DFT results

Calculations on Sc grain-boundary diffusion in the (101̄1)[12̄10] symmetric tilt GB of HCP Ru with RPBE (remark: the same calculation in r2SCAN missed its lab check) yield a segregation energy from its most stable site in bulk Ru (negative if bound) of -0.46 eV.